Calculated properties

tetragonal Be3MgTe8Zn4 (P-4, #81) | G0W0 with spin-orbit coupling | calculated energy gap: 3.02 eV
Mn6Al5Si6 (Pmm2) | DFT-HSE06 | calculated energy gap: 0.00 eV
trigonal Sb2Te3 (P-3m1, #164) | DFT-HSE06 | calculated energy gap: 0.56 eV [expt.: Sb2Te3 (phase not stated): band gap 0.3 eV (approximate value, p-type)]
orthorhombic GaO4V (Cmcm, #63) | DFT-HSE06 | calculated energy gap: 4.75 eV
orthorhombic Na2O7W2 (Ima2, #46) | DD-r²SCANH with spin-orbit coupling | calculated energy gap: 4.15 eV
cubic CoGaMo (F-43m, #216) | r²SCAN+rVV10 | calculated energy gap: 0.07 eV
orthorhombic ordered Cs0.5Rb0.5KPdP2 (Amm2, #38) | r²SCAN+rVV10 | calculated energy gap: 1.13 eV
hexagonal GaPt (P63/mmc, #194) | DFT-r2SCAN | calculated energy gap: 0.00 eV [expt.: GaPt (B20, P213): band gap 0 eV (a metal, no gap)]
cubic ordered Mg0.125Zn0.875O (F-43m, #216) | DFT-HSE06 | calculated energy gap: 2.68 eV
Sc2Tc3Ni (R-3m) | DFT-r2SCAN | calculated energy gap: 0.00 eV
rhombohedral Cd2GeSe2Sn2Te3 (R3m, #160) | r²SCANh | calculated energy gap: 1.28 eV
Hg3Zn5Se8 (Pm) | DFT-HSE06 | calculated energy gap: 1.21 eV
TiSn2GeO6 (R3m) | DD-r²SCANH with spin-orbit coupling | calculated energy gap: 2.11 eV
tetragonal K4RuSn4 (P4/mcc, #124) | DFT-r2SCAN | calculated energy gap: 0.00 eV
tetragonal AlRbTe2 (I4/mcm, #140) | r²SCAN+rVV10 | calculated energy gap: 2.22 eV
monoclinic Se7Zn6 (C2/c, #15) | DFT-HSE06 | calculated energy gap: 2.22 eV